Task: estimate the r2SCAN+rVV10 result for tetragonal WSi₂(101)/tetragonal ZnGeP₂(110).
Answer: shortest interfacial contact distance 2.25 Å and interface dipole potential step ΔV 0.42 eV

Task: estimate the r2SCAN+rVV10 result for orthorhombic CrB(010)/orthorhombic NdScO₃(101).
Answer: shortest interfacial contact distance 1.90 Å and interface dipole potential step ΔV 1.63 eV